compound & case & method & remark & binding energy of occupied level 8 (counted from the highest, with levels of like energy grouped) [eV] & binding energy of occupied level 9 (counted from the highest, with levels of like energy grouped) [eV] & binding energy of occupied level 10 (counted from the highest, with levels of like energy grouped) [eV] & binding energy of occupied level 11 (counted from the highest, with levels of like energy grouped) [eV] \\
\hline
gaseous SbCl2Br & name: bromodichloroantimony & G0W0@ωB97X-D3(BJ)//ωB97X-D3(BJ) & not checked against measurements & 18.4 & 24.4 & 25.1 & 25.9 \\